Calculated properties

According to r²SCAN+rVV10, Mn_2/ML-MoS₂ (ML = monolayer) (energetically preferred flat adsorption geometry) has a shortest Mn-Mn distance within the cluster of 2.82 Å, a shortest distance to a surface S atom of 2.24 Å, a net Bader charge on the cluster of 1.49 e, a net Hirshfeld spin moment on the cluster of 8.6 μB and an adhesion energy against the free cluster frozen in this shape (positive if bound) of 2.29 eV.

According to HSE06 on r²SCAN geometries, a Ga atom (bonded to 5 O at 1.84 to 2.02 Å) in InGaZnO₄ in the amorphous phase (melt-quench model no. 4, without defects) (remark: such values missed their lab check; a learned potential made the glass) has a quadrupole coupling C_Q of ⁷¹Ga of -15.3 MHz.

According to LAK on r²SCAN geometries, a Zn atom (neighbours O at 1.97, 1.97 and 2.13 Å; nearest metal Ga at 2.84 Å; 1.9 Å from the defect) with the most spin in its sphere at an O vacancy (charge +1; the missing O was bonded to 2 In, 1 Ga and 1 Zn; nearest metals Zn at 1.9 Å, In at 2.2 Å, Ga at 2.4 Å, In at 2.6 Å and Zn at 3.1 Å) in amorphous phase of In-Ga-Zn-O with 2:1:2 cation stoichiometry (remark: not checked against measurements; a learned potential made the glass; it may ionize in a larger cell; the isotropic part lacks core polarization; this form is never the stable one in HSE06) has an isotropic ⁶⁷Zn hyperfine coupling of 434 MHz, a principal ⁶⁷Zn hyperfine value (smallest in size) of 425 MHz, a principal ⁶⁷Zn hyperfine value (middle in size) of 427 MHz and a principal ⁶⁷Zn hyperfine value (largest in size) of 450 MHz.

According to TASK on r²SCAN geometries, heavily doped SiGe (F-43m) with 3.12% substitution of Ge by Sn ([Sn] = 7.3×10²⁰ cm⁻³) (ordered alloy, periodically repeated neutral dopants, lattice constants fixed at the undoped r2SCAN values, no SOC) (remark: not checked against measurements) has an energy of the conduction valley at L relative to the band edge (undoped host) of 0.541 eV and a change on doping in the energy of the conduction valley at L relative to the band edge of 0.020 eV.

At the one-shot HSE06 on r²SCAN+rVV10 orbitals and geometries level, a free-standing (11-20) film of 10 cation layers cut from wurtzite (P63mc) ZnO (with 3 H2O taken up on each face per 29 Å² cell) (remark: the same calculation in r2SCAN+rVV10 missed its lab check) shows a surface energy (mean of both faces, relative to the crystal and free H2O at 0 K) of -0.41 J/m2 and an energy change from the bare film (per H2O taken up, negative if favorable) of -0.876 eV.

According to rev-vdW-DF2, O₂_Se in free-standing monolayer 1T-SnSe₂ (remark: a lower bound, as the guest's own compounds aren't counted; not checked against measurements) has a formation energy when neutral (Sn-rich, with O from O2 gas) of -3.03 eV and a formation energy when neutral (Se-rich, with O from O2 gas) of -2.62 eV.

At the harmonic transition-state theory on optB88-vdW//rev-vdW-DF2 level, the reaction Si3H8* + Cl* → SiH3SiH2SiH2* + HCl* on Ni/Si-terminated NiSi(111) (remark: the same calculation in rev-vdW-DF2 missed its lab check on barriers) shows a log10 of the forward rate constant in s⁻¹ (200 °C, per site at unit coverages) of -2.1, a log10 of the forward rate constant in s⁻¹ (300 °C, per site at unit coverages) of 0.3, a log10 of the forward rate constant in s⁻¹ (400 °C, per site at unit coverages) of 2.0 and a log10 of the backward rate constant in s⁻¹ (300 °C, per site at unit coverages) of 7.2.

At the harmonic transition-state theory on rev-vdW-DF2 level, the reaction SiOC(CH3)(CHC(CH3)(O))* → acac* + Si* on Si-terminated NiSi2(111) (acac: acetylacetonate) (remark: this method missed its lab check on barriers) shows a log10 of the forward rate constant in s⁻¹ (200 °C) of 3.4, a log10 of the forward rate constant in s⁻¹ (300 °C) of 5.3, a log10 of the forward rate constant in s⁻¹ (400 °C) of 6.6 and a log10 of the backward rate constant in s⁻¹ (300 °C, per site at unit coverages) of 5.8.

According to PBEsol on r²SCAN geometries, a single Co impurity in hydrogenated a-SiC with 42% H (ground-state site in each structural model, averaged over models) (remark: not checked against measurements; the glass is a bond-switching model) has a transition level above valence band (0/-1) of 1.45 eV.

According to r²SCAN on r²SCAN+rVV10 geometries, the reaction Si-F + NH3 → Si-NH2 + HF of one molecule with one Si-F bond in FSG (SiOF) with 7 at.% F (modeled as Si₃₆F₈O₆₈) (3-bond average, typical sites) (remark: the same calculation in r2SCAN+rVV10 missed its lab check on reaction energies; the glass is a bond-switching model) has a reaction energy (from the free gas and the empty glass, with the by-product removed to the gas, negative if favourable) of 0.87 eV.

At the BEEF-vdW on rev-vdW-DF2 geometries level, an ordered monolayer of the aminosilane C14H16F17NSi (O-H* + R-SiMe2(NMe2) → O-SiMe2R* + HNMe2, R = 1H,1H,2H,2H-perfluorodecyl) on β-Si3N4(0001) with 6.0 OH and 6.0 NH per nm² (2 molecules per nm², 1 per cell) (remark: not checked against measurements) shows a reaction energy per molecule (from the uncoated surface and the gas, negative if favourable) of -1.58 eV.

According to LAK on r²SCAN geometries, a Zn atom (bonded to 4 O at 1.93 to 2.14 Å) in amorphous phase of In-Ga-Zn-O with 3:1:2 cation stoichiometry (melt-quench model no. 6, without defects) (remark: such values missed their lab check; a learned potential made the glass) has a quadrupole coupling C_Q of ⁶⁷Zn of 30.9 MHz.